Calculated properties

N on As's site next to O on As's site in zinc-blende GaAs in F-43m (charge 0, spin 1/2, about Cs symmetry, nucleus: As with 4 Ga at 2.45 to 2.46 Å, 6.28 Å from the atom with the most spin, mean of 2 alike) was studied in PBEsol on HSE06 geometries (remark: this charge is never the stable one; rough, as it's sensitive to the k-mesh), where its ⁷⁵As nuclear quadrupole coupling constant equals -8.12 MHz.